DFT results

* orthorhombic TlHg₃Sb₂Br₃ (space group Pbcm, orthorhombic): r²SCAN+rVV10 energy spacing of the two uppermost valence bands 0.41 eV
* monoclinic C₃H₈AgN₅O₂ (space group P2₁, monoclinic): r²SCAN+rVV10 energy spacing of the two uppermost valence bands 0.00 eV
* trigonal AgSb(PO₄)₂ (space group P3̄, trigonal): DFT-r2SCAN energy spacing of the two uppermost valence bands 0.00 eV
* tetragonal Tm₁₀S₁₉ (space group P4₂/n, tetragonal): DFT-r2SCAN energy spacing of the two uppermost valence bands 0.00 eV
* TaAu3Po4 (space group P-43m): r²SCAN+rVV10 energy spacing of the two uppermost valence bands 0.00 eV
* trigonal Hg₃GeSe₂F₆ (space group P3̄m1, trigonal): r²SCAN+rVV10 energy spacing of the two uppermost valence bands 0.00 eV
* rhombohedral K₂Zr(NH₂)₆ (space group R3̄c, rhombohedral): DFT-r2SCAN energy spacing of the two uppermost valence bands 0.13 eV
* triclinic Hg₂CdO₂(SeO₄) (space group P1̄, triclinic): DFT-r2SCAN energy spacing of the two uppermost valence bands 0.28 eV
* Hg2SICl (space group C2/m): r²SCAN+rVV10 energy spacing of the two uppermost valence bands 0.14 eV
* rhombohedral LiScS₂ (space group R3̄m, rhombohedral): DFT-r2SCAN energy spacing of the two uppermost valence bands 0.00 eV
* rhombohedral CsTl₂InCl₆ (space group R3̄, rhombohedral): r²SCAN+rVV10 energy spacing of the two uppermost valence bands 0.25 eV
* monoclinic CaIn₆Te₁₀ (space group C2, monoclinic): r²SCAN+rVV10 energy spacing of the two uppermost valence bands 0.13 eV
* trigonal Mg₃O(OH)₄ (space group P3̄m1, trigonal): r²SCAN+rVV10 energy spacing of the two uppermost valence bands 0.00 eV
* orthorhombic Cs₄AuCl₃ (space group Cmmm, orthorhombic): r²SCAN+rVV10 energy spacing of the two uppermost valence bands 0.98 eV
* tetragonal Zn₃I₂Cl₄ (space group P4̄m2, tetragonal): r²SCAN+rVV10 energy spacing of the two uppermost valence bands 0.79 eV
* hexagonal BaPdTe (space group P6̄m2, hexagonal): r²SCAN+rVV10 energy spacing of the two uppermost valence bands 0.00 eV
* trigonal Cs₂AgAlCl₆ (space group P3̄m1, trigonal): r²SCAN+rVV10 energy spacing of the two uppermost valence bands 0.00 eV
* tetragonal Rb₂NbSCl₅ (space group I4mm, tetragonal): r²SCAN+rVV10 energy spacing of the two uppermost valence bands 0.00 eV
* tetragonal Rb₂KCdBr₅ (space group I4/mcm, tetragonal): r²SCAN+rVV10 energy spacing of the two uppermost valence bands 0.06 eV
* monoclinic Pb₂PdCl₆ (space group P2₁/c, monoclinic): r²SCAN+rVV10 energy spacing of the two uppermost valence bands 0.18 eV
* trigonal SrErInBr₆ (space group P3̄1c, trigonal): r²SCAN+rVV10 energy spacing of the two uppermost valence bands 0.45 eV
* triclinic KZn(HPO₄)(H₂PO₄)·H₂O (space group P1̄, triclinic): DFT-r2SCAN energy spacing of the two uppermost valence bands 0.05 eV
* monoclinic AgCd₂GaSe₄ (space group Cm, monoclinic): r²SCAN+rVV10 energy spacing of the two uppermost valence bands 0.27 eV
* rhombohedral Mg₂ScNbO₆ (space group R3, rhombohedral): DFT-r2SCAN energy spacing of the two uppermost valence bands 0.00 eV